Computed values

r2SCAN gives AgPF₆ (silver hexafluorophosphate) (space group Fm3̄m) a m*_DOS (electrons) of 0.65 m0, an effective density of states at the conduction band edge at 300 K of 1.3e+19 per cm³, an effective mass of holes of 8.5 m0, a m_dh* of 24 m0, a VB effective density of states at 300 K of 3e+21 per cm³ and a splitting of the top two valence bands of 0.00 eV.

r²SCAN+rVV10 predicts that CuGa₄AlTe₈ (copper gallium aluminum telluride) (space group P4̄2m) has a B/G ratio of 1.71, a longitudinal sound velocity of 3.54 km/s, a transverse wave speed c_T of 2.03 km/s, an average sound speed v_avg of 2.26 km/s, a Debye characteristic temperature of 217 K and a glass limit of κ_lat of 0.44 W/(m·K).

r²SCAN+rVV10 predicts that Ag₂MnSbSe₄ (space group Pmn2₁) has a size of the spin moment per manganese atom with spin-orbit interaction included of 4.08 Bohr magnetons and a total spin magnetic moment with spin-orbit coupling of 4.09 μB per formula unit.

r2SCAN predicts that Sc₆CoPt₅ intermetallic (space group Cmmm) has a mean Bader atomic volume of scandium of 10.2 Å3, a mean Bader atomic volume of cobalt of 18.8 Å3 and a mean Bader atomic volume of platinum of 25.9 Å3.

r2SCAN gives ZrTaAlC (zirconium tantalum aluminum carbide) (space group P6̄m2) an average volume per atom of 15.6 Å³/atom.

r2SCAN predicts that CaNiIn (space group Pnma) has a reflectance at 450 nm of 55 %, a reflectance at 550 nm of 58 %, a reflectance at 633 nm of 56 % and a reflectance at 650 nm of 57 %.

r2SCAN predicts that Ca₅Zn₄In intermetallic (space group P4/mmm) has a g(E_F) of 0.59 per eV per atom.

r2SCAN predicts that ScNi2In2 (space group P4/nmm) has a ⟨q_Bader⟩(Sc) of 1.58 e, a ⟨q_Bader⟩(Ni) of -0.66 e and a ⟨q_Bader⟩(In) of -0.13 e.

r2SCAN predicts that AgGa₂Al₉ intermetallic (space group P4/mmm) has a nearest-neighbour Al–Al distance of 2.72 Å, a nearest-neighbour Ga–Ga distance of 2.72 Å and a shortest Ag–Ga bond length of 2.75 Å.

HSE06 predicts that CaAc₂ZrO₆ (calcium actinium zirconium oxide) (space group P2₁/c) has a computed min. direct gap of 6.16 eV, a computed band gap with SOC of 6.04 eV and a computed minimum vertical band gap in the presence of SOC of 6.13 eV.

r2SCAN predicts that TaNbRuRh intermetallic (space group I4̄m2) has an interband part of Im ε(ω) at a photon energy of 3 eV of 24 and an interband part of Im ε(ω) at a photon energy of 5 eV of 15.

r²SCAN+rVV10 gives ordered LaSb₀.₇₅As₀.₂₅ (space group Cmmm) an E_form of -1.58 eV per atom.

r2SCAN gives ordered In₀.₅Ga₀.₅Sn₃ (space group P4/mmm) a mean Bader atomic volume of indium of 24.9 Å3, a mean Bader atomic volume of gallium of 21.8 Å3 and a mean Bader atomic volume of tin of 27.1 Å3.

r2SCAN predicts that SrCu4Sn2 (space group I4/mcm) has an E_form of -0.23 eV per atom.

r2SCAN predicts that ScZr₂As₂ (scandium zirconium arsenide) (space group P4/mbm) has a CIELAB lightness L* of 73, a CIELAB red-green coordinate a* of 0.00, a color parameter b* of 3 and a C*_ab of 3.

r2SCAN gives SrMgSn(PO₄)₂ (space group P1̄) a magnitude of e²qQ/h at the Mg site of 10.5 MHz, a frequency of the uppermost Mg NQR line of 2.95 MHz, a principal component of the electric field gradient at the tin site of -25.1 ×10²¹ V/m² and a η_Q(Sn) of 0.18.

r2SCAN gives SrMg₂ intermetallic (space group Imma) a reflectance at 450 nm of 70 %, a reflectance at 550 nm of 75 %, a reflectance at 633 nm of 79 % and a reflectance at 650 nm of 79 %.

r2SCAN gives MgHfCo₂ intermetallic (space group Fm3̄m) a highest spin moment in any atom-centred sphere of 1.21 Bohr magnetons.

r2SCAN predicts that Y₃GeO₂ (space group Immm) has a number of 4d electrons per yttrium atom in filled states of 1.8, a band center ε_4d − E_F of occupied Y states of -3.61 eV, a number of 4s electrons per germanium atom in filled states of 1.3, a band center ε_4s − E_F of occupied Ge states of -9.03 eV, a number of 4p electrons per germanium atom in filled states of 3.1 and a band center ε_4p − E_F of occupied Ge states of -2.55 eV.

r2SCAN predicts that Sc₃Ag₃Ge₂Si (space group P6̄2m) has a C11 of 188 GPa, a C12 of 60.5 GPa, a C13 of 68.3 GPa, a C33 of 174 GPa and a C44 of 70.6 GPa.

r²SCAN+rVV10 predicts that C₈H₈Br₂CdN₂S₂ (space group P1̄) has an E_form of -0.16 eV per atom.

r2SCAN predicts that La₂Pd₄InSn intermetallic (space group P3̄m1) has an interband part of Im ε(ω) at a photon energy of 3 eV of 9.9 and an interband part of Im ε(ω) at a photon energy of 5 eV of 7.9.

r²SCAN+rVV10 predicts that Ca₂Pt₂Bi₃ intermetallic (space group C2/m) has a computed E_g of 0.00 eV.

r2SCAN predicts that PrNi2In (space group Pmma) has a C11 of 156 GPa, a C12 of 67.0 GPa, a C13 of 36.6 GPa, a C22 of 152 GPa, a C23 of 69.3 GPa and a C33 of 143 GPa.